Simulation summary

GGA-PBEsol predicts that VW3O8 (space group Immm) (-3.6% uniaxial strain along [001]) has a magnetic moment per atom of 0.06 μ_B/atom.

HSE06 hybrid DFT gives In5GaSb5As (space group P3m1) (-0.75% biaxial strain in the (0001) plane) a calculated bandgap energy of 0.00 eV.

revTPSS predicts that CoRhCl6 (space group R-3) (at 12 GPa) has a calculated bandgap energy of 0.34 eV.

GGA-PBEsol predicts that UCo2Ge2 (space group I4/mmm) (remark: without LO-TO splitting) has a highest-frequency Γ mode without LO–TO splitting of 305 cm-1.